crystal	symmetry	functional	n-type pinning energy below the CBM [eV]
SnGe₉	P1̄	the study of doping limits (r²SCAN, against HSE06's band edges)	-0.61